{"compound": "InPd2Zr2P", "space_group": "I-42d, tetragonal", "method": "HSE06 hybrid DFT", "calculated VBM–CBM gap [eV]": 0.72}
{"compound": "C2N4O4Te3", "space_group": "C2/c, monoclinic", "method": "HSE06+D3(BJ)", "calculated VBM–CBM gap [eV]": 1.12}